DFT results

Li₅NaBr₂I₄ (No. 65) was studied in r²SCAN, where its formation energy equals -1.6 eV atom⁻¹.
Within GGA-PBEsol, MgLuAlO4 (Imma) (+2% uniaxial strain along [010]) is found to have a computed energy gap of 3.0 eV.
MoGeO₂ (No. 12) (-2% (010) biaxial strain) was studied in r²SCAN (remark: doubtful), where its strain energy equals 9.114 meV atom⁻¹.
Sr₄AgLi₃As₄ (No. 121) was studied in SOGGA, where its formation energy equals -0.9 eV atom⁻¹.